How well do first-principles methods describe Y3Os4Ge13 (Pm-3n)?

### Band gap
| source | value | notes |
|---|---|---|
| lab | 0 eV | Pr3Rh4Sn13 type, cP40, a metal, no gap |
| r²SCAN | 0.00 eV | calculated |